DFT results

Rh2O3(II), 300 K by r²SCAN → frequency below which heat is carried in 100 nm grains (50%) 138 cm-1, frequency below which heat is carried in 100 nm grains (90%) 238 cm-1
Zn3GaAlSe6 (space group R3), 600 K by r²SCAN → frequency below which heat is carried in 100 nm grains (50%) 41 cm-1, frequency below which heat is carried in 100 nm grains (90%) 73 cm-1
Ba4CaMn2MoO12 (space group R3m), at 300 K by r2SCAN+U → frequency below which heat is carried in 100 nm grains (50%) 64 cm-1, frequency below which heat is carried in 100 nm grains (90%) 306 cm-1
Mn2SnO4 (space group Imma), 300 K by r2SCAN+U → frequency below which heat is carried in 100 nm grains (50%) 80 cm-1, frequency below which heat is carried in 100 nm grains (90%) 219 cm-1
ScInO3 (space group R-3), 300 K by r²SCAN → frequency below which heat is carried in 100 nm grains (50%) 92 cm-1, frequency below which heat is carried in 100 nm grains (90%) 262 cm-1
ilmenite-type TiSnO3, 600 K by r2SCAN+rVV10 → frequency below which heat is carried in 100 nm grains (50%) 49 cm-1, frequency below which heat is carried in 100 nm grains (90%) 236 cm-1
La2WO6 (space group P2_12_12_1), 600 K by r²SCAN → frequency below which heat is carried in 100 nm grains (50%) 45 cm-1, frequency below which heat is carried in 100 nm grains (90%) 162 cm-1
BaMgAsF (space group P4/nmm), at 600 K by r²SCAN → frequency below which heat is carried in 100 nm grains (50%) 71 cm-1, frequency below which heat is carried in 100 nm grains (90%) 243 cm-1